Calculated properties

PBEsol ΔSCF on r2SCAN+rVV10 geometries gives a Cl atom (bonded to Ga) of intact adsorbed GaCl3 on clean CoSi2(111) surface with Si–Co–Si trilayer termination (coverage 0.91 per nm²) (remark: its lab check passed, but had no case like this; partly dissociated, with a bond stretched by over 18%; at best metastable, as a reacted form is lower) an E_B(Cl 2p3/2) (E_F = 0, calibrated to one experimental line) of 198.51 eV. PBEsol ΔSCF on r2SCAN+rVV10 geometries gives a Cl atom (bonded to Zr of the surface; accepting an H bond from O) of reacted SiMe3Cl (split into C3H9Si (on O) and Cl (on Zr)) on hydroxylated monoclinic ZrO2(001) surface (7.5 bridging OH/nm²) (coverage 0.93 per nm²) (remark: its lab check passed, but had no case like this; other products may be lower) a binding energy E_b of the chlorine 2p3/2 level with respect to the vacuum level of the surface without adsorbates (calibrated to one measured line) of 202.72 eV.